First-principles data

With phonons alone in PBEsol, at 300 K, we obtain for Pd$_{5}$InSe [P4/mmm, tetragonal] an electron mean free path at 300 K of 9.6 nm.
Calculations on Co$_{3}$Ge$_{2}$Si [P$\bar{6}$2m, hexagonal] with phonons alone in PBEsol, at 300 K yield an electron mean free path at 300 K of 20.6 nm.